First-principles data

Compound & Symmetry & System & Theory & Remark & Result \\
\hline
h-BN & - & Y_B & r2SCAN+rVV10 & - & Bader charge of the Y atom in charge state 0 1.97 e; Bader charge of the Y atom in charge state -1 1.88 e \\
Al(C₂H₅)Cl* → AlCl* + C₂H₅* reaction on aluminum-terminated γ-TiAl(110) & - & - & optB88-vdW//rev-vdW-DF2 & the same calculation in rev-vdW-DF2 missed its lab check & activation energy from the adsorbed reactant 0.38 eV \\
*CH₃NHCH → *CH₃NHC + *H on the Al/Co-terminated CoAl(110) facet & - & - & r2SCAN+rVV10//rev-vdW-DF2 & the same calculation in rev-vdW-DF2 missed its lab check; the saddle is mainly another motion than the bond's breaking; the slab's lower magnetic state isn't used & activation energy from the adsorbed reactant 0.37 eV \\
zinc-blende InAs & F-43m & Zn on In's site, charge -1, no free-carrier scattering, 1e20 defects/cm³ & r2SCAN + T-matrix and Boltzmann transport & this method missed its lab check on dopants that give free carriers; the defect's scattering is probably a little low; the change in the bonds probably reaches beyond the atoms calculated; the host's gap nearly or wholly closes in this functional & phononic thermal conductivity kph at 200 K 31.5 W/m-K; phononic thermal conductivity kph at 400 K 14.8 W/m-K; phononic thermal conductivity kph at 600 K 9.17 W/m-K \\
a-HfO₂ functionalized with OH at 6.7 groups/nm² & - & Hf atom (in C11H24HfN3; bonded to 3 N and 5 C, and to 2 O of the surface) of reacted HfCp(NMe2)3 (split into C9H17HfN2 (on O) and C2H7N (with H from the slab, with no bond to the surface)), at a coverage of 0.84/nm² & PBEsol ΔSCF on r2SCAN+rVV10 geometries & not checked against measurements; one small patch, and a learned potential made the glass; other products may be lower; less sure for a transition metal in a compound & Hf 4f7/2 core-level shift relative to Hf bonded to 3 N and 5 C in gas-phase HfCp(NMe2)3 -0.57 eV \\
an extra F atom in amorphous Ta36Si14N50 & - & in one cell, at the most stable site, with nearby atoms Si 1.70, Ta 2.20, N 2.45 Å away, without zero-point energy & r²SCAN & not checked against measurements; a cell of the glass isn't fully settled; a learned potential made the glass & energy of solution per solute atom at the most favorable site with respect to gas-phase F₂ -3.87 eV \\
transition state for gas-phase ligand exchange between BBr₃ and BH₃ to give BHBr₂ and BH₂Br & - & step 1 of 2 on the singlet surface & ωB97X-D3(BJ) & - & B–Br separation for the bond created by the reaction 2.45 Å; bond order (Mayer) of the B–Br bond formed on going from reactants to products 0.36 \\
the gas-phase reaction SbH2(NEt2) → SbH2(NHEt) + C2H4 & - & - & transition-state theory on CCSD(T)//PBE0-D3(BJ) & not checked against measurements & log10 k_uni (s⁻¹) in the high-pressure limit at 200 °C -15.1; log10 k_uni (s⁻¹) in the high-pressure limit at 300 °C -10.1; log10 k_uni (s⁻¹) in the high-pressure limit at 400 °C -6.6 \\